We ran B3LYP-D4/C-PCM on the second transition state in the aqueous cleavage of the Zn-S bond of Zn(OH)(H2O)2-SH (a cluster model of ZnS) by HF (3 further explicit waters, etchant at 1 mol/L, a path on which the metal first binds the new group; at this point: Zn-S breaks) and found that its Zn-S distance (bond to the leaving group) is 3.200 Å and its magnitude of the imaginary frequency is 72 cm-1.